{"formula": "ordered GeS0.2Se0.4Te0.4", "sg": "R3m", "xc": "r2SCAN", "remark": "doubtful: it relaxed to a cell whose proportions differ from the given one's by over 8%", "elastic tensor component C13 [GPa]": 20.91, "elastic tensor component C33 [GPa]": 25.88, "elastic tensor component C44 [GPa]": 27.73, "Poisson's ratio (Hill)": 0.227, "polycrystalline longitudinal sound velocity [km s⁻¹]": 3.365, "S-wave velocity of the polycrystalline material [km s⁻¹]": 2.000}
{"formula": "Ba3In2O5Se", "sg": "P4/mmm", "xc": "HSE12s", "elastic tensor component C13 [GPa]": 46.93, "elastic tensor component C33 [GPa]": 97.48, "elastic tensor component C44 [GPa]": 31.46, "Poisson's ratio (Hill)": 0.299, "polycrystalline longitudinal sound velocity [km s⁻¹]": 4.583, "S-wave velocity of the polycrystalline material [km s⁻¹]": 2.452}
{"formula": "Br6Pb2Sn", "sg": "R-3m", "xc": "LDA", "elastic tensor component C13 [GPa]": 13.84, "elastic tensor component C33 [GPa]": 21.25, "elastic tensor component C44 [GPa]": 8.57, "Poisson's ratio (Hill)": 0.314}
{"formula": "Fe6GaGe", "sg": "P4/mmm", "xc": "PBEsol", "elastic tensor component C13 [GPa]": 177.8, "elastic tensor component C33 [GPa]": 264.7, "elastic tensor component C44 [GPa]": 134.0, "maximum local spin moment [μB]": 2.329, "Poisson's ratio (Hill)": 0.319, "polycrystalline longitudinal sound velocity [km s⁻¹]": 6.122}
{"formula": "IrPtRh2", "sg": "I-4m2", "xc": "PBEsol", "elastic tensor component C13 [GPa]": 232.6, "elastic tensor component C33 [GPa]": 491.3, "elastic tensor component C44 [GPa]": 205.4, "direction-averaged Drude plasma frequency [eV]": 7.964, "basal-plane Drude plasma energy ħω_p [eV]": 8.234, "ωp ∥ c [eV]": 7.395}
{"formula": "MgPb3Se2Te2", "sg": "R3m", "xc": "PBEsol", "elastic tensor component C13 [GPa]": 39.06, "elastic tensor component C33 [GPa]": 72.79, "elastic tensor component C44 [GPa]": 37.16, "Poisson's ratio (Hill)": 0.284, "polycrystalline longitudinal sound velocity [km s⁻¹]": 3.326, "S-wave velocity of the polycrystalline material [km s⁻¹]": 1.826}
{"formula": "GaLaNi2", "sg": "R-3m", "xc": "PBEsol", "elastic tensor component C13 [GPa]": 58.25, "elastic tensor component C33 [GPa]": 128.2, "elastic tensor component C44 [GPa]": 21.66, "Poisson's ratio (Hill)": 0.334, "polycrystalline longitudinal sound velocity [km s⁻¹]": 4.266, "S-wave velocity of the polycrystalline material [km s⁻¹]": 2.130}
{"formula": "Al4As3Ga2P3", "sg": "P3m1", "xc": "PBEsol", "elastic tensor component C13 [GPa]": 37.90, "elastic tensor component C33 [GPa]": 164.1, "elastic tensor component C44 [GPa]": 34.35, "Poisson's ratio (Hill)": 0.268, "calculated Vickers hardness (empirical relation) [GPa]": 6.445, "polycrystalline longitudinal sound velocity [km s⁻¹]": 6.093}
{"formula": "MgPb2SSe2", "sg": "P-3m1", "xc": "PBEsol", "elastic tensor component C13 [GPa]": 45.18, "elastic tensor component C33 [GPa]": 91.85, "elastic tensor component C44 [GPa]": 41.64, "Poisson's ratio (Hill)": 0.283, "polycrystalline longitudinal sound velocity [km s⁻¹]": 3.768, "S-wave velocity of the polycrystalline material [km s⁻¹]": 2.073}
{"formula": "NaORb", "sg": "R-3m", "xc": "PBEsol", "remark": "doubtful: it relaxed to a cell whose proportions differ from the given one's by over 8%", "elastic tensor component C13 [GPa]": 2.52, "elastic tensor component C33 [GPa]": 2.66, "elastic tensor component C44 [GPa]": 1.28}
{"formula": "ScTaP2", "sg": "P4/mmm", "xc": "PBEsol", "elastic tensor component C13 [GPa]": 36.30, "elastic tensor component C33 [GPa]": 393.7, "elastic tensor component C44 [GPa]": 53.66, "direction-averaged Drude plasma frequency [eV]": 6.377, "basal-plane Drude plasma energy ħω_p [eV]": 6.226, "ωp ∥ c [eV]": 6.667}
{"formula": "AlCu2Ni", "sg": "P4/mmm", "xc": "PBEsol", "elastic tensor component C13 [GPa]": 136.7, "elastic tensor component C33 [GPa]": 222.5, "elastic tensor component C44 [GPa]": 98.61, "Poisson's ratio (Hill)": 0.328}
{"formula": "Al5P2As3", "sg": "R3m", "xc": "PBEsol", "elastic tensor component C13 [GPa]": 41.27, "elastic tensor component C33 [GPa]": 150.7, "elastic tensor component C44 [GPa]": 36.89, "Poisson's ratio (Hill)": 0.272, "calculated Vickers hardness (empirical relation) [GPa]": 6.329, "polycrystalline longitudinal sound velocity [km s⁻¹]": 6.459}
{"formula": "AgCd2Zr", "sg": "P4/mmm", "xc": "PBEsol", "elastic tensor component C13 [GPa]": 86.70, "elastic tensor component C33 [GPa]": 121.1, "elastic tensor component C44 [GPa]": 58.03, "direction-averaged Drude plasma frequency [eV]": 4.761, "basal-plane Drude plasma energy ħω_p [eV]": 5.182, "ωp ∥ c [eV]": 3.781}
{"formula": "CdCl6Si", "sg": "R-3", "xc": "SG4", "elastic tensor component C13 [GPa]": 20.89, "elastic tensor component C33 [GPa]": 68.25, "elastic tensor component C44 [GPa]": 18.36, "Poisson's ratio (Hill)": 0.257, "polycrystalline longitudinal sound velocity [km s⁻¹]": 3.865, "S-wave velocity of the polycrystalline material [km s⁻¹]": 2.210}
{"formula": "AuCs5I4", "sg": "I4/mmm", "xc": "PBEsol", "elastic tensor component C13 [GPa]": 2.42, "elastic tensor component C33 [GPa]": 24.62, "elastic tensor component C44 [GPa]": 2.14, "Poisson's ratio (Hill)": 0.305, "polycrystalline longitudinal sound velocity [km s⁻¹]": 1.937, "S-wave velocity of the polycrystalline material [km s⁻¹]": 1.026}